Ti5NbAl6 (space group Immm), (001) surface, 11.9 Å film; r2SCAN+SOC (remark: doubtful: it includes the strain energy of another functional's geometry); surface energy 1.75 J/m2
(112̄0) Ni₂CuAl₅ surface (space group R3m), t_film = 6.9 Å; MACE-MPA-0 (machine-learned potential); surface energy 1.20 J/m2
Bi₃SbSe₃ (space group P2₁/m), Ge-on-Bi substitution (next to 1 Sb and 5 Se), 1 of 12 replaced; vdW-DF2 (remark: doubtful: the cells may differ in a second way, such as a distortion that only some of them made, so their differences needn't come from the stated change); theoretical largest spacing between adjacent energy levels near the Fermi level 0.459 eV; theoretical HOMO-LUMO energy gap ΔE_HL 0.000 eV
RhCo₃Ni₂Al₆ (space group Fmmm); PBEsol+DMFT; largest lasting magnetic moment of any d shell in the paramagnetic regime 0.332 Bohr magnetons; largest unscreened (instantaneous) d-shell local moment 1.353 Bohr magnetons
ordered Ga₂.₅Al₀.₅NAs₂ (space group P3m1), neutral Ga-on-As antisite (site 3 of 4), supercell size: 48 atoms; r²SCAN; theoretical HOMO-LUMO energy gap ΔE_HL 0.000 eV
Cd2Hg2SiGeSe8 (space group C2); GGA-PBEsol; heat of formation -0.37 eV per atom
(1 0 0) BaCuPS₄ surface (space group I4̄), t_film = 10.1 Å; AM05; E_vac − E_VBM 4.86 eV
bcc Au; GW (G0W0@PBEsol); theoretical bandgap 0.00 eV; vs experimental value: Au (Fm-3m): band gap 0 eV (a metal, no gap)
PtOF2, Cl substituting for F (2-fold site) in a sheet, 1 in 16; GGA-PBEsol (remark: doubtful: the cell isn't fully relaxed); theoretical largest spacing between adjacent energy levels near the Fermi level 0.541 eV; theoretical HOMO-LUMO energy gap ΔE_HL 0.541 eV
(0 0 1) RhCo surface (space group C2/m), t_film = 12.9 Å; GGA-PBEsol; work function Φ 4.78 eV
(1 1 0) Sc₅Ag₄Zn surface (space group P4/mmm), t_film = 9.5 Å; r2SCAN+D3(BJ); DOS within ~0.2 eV of E_F 0.968 states/eV per atom
Pd₃CuSe₆ (space group R3); GGA-PBEsol; DOS within ~0.4 eV of E_F 0.432 states/eV per atom